Calculated properties

Task: estimate the PBEsol+SOC result for rhombohedral lanthanum ferrite (at p = 7.5 GPa).
Answer: net moment 0.64 μB per atom
Measurements on LaFeO3 (orthorhombic perovskite, Pnma) at ambient pressure find a saturation moment per atom of 0.0088 μB (single crystal, in a saturating field, weak ferromagnetic moment of canted antiferromagnet).

Task: estimate the DFT-r2SCAN result for orthorhombic RbCu2VS4 (space group Ama2) ([100], [010] shear strain component = +2.25%).
Answer: energy relative to the unstrained cell 0.192 meV/atom and shear stress 0.119 GPa

Task: estimate the DFT-HSE06 result for trigonal SrMn2Sb2 (space group P-3m1) (remark: not the ground state; doubtful: it relaxed to a cell whose proportions differ from the given one's by over 8%).
Answer: energy of formation -0.68 eV per atom

Q: What does DFT-r2SCAN give for AuPdAgIn (space group Pmmm)?
A: The energy of formation is -0.30 eV per atom.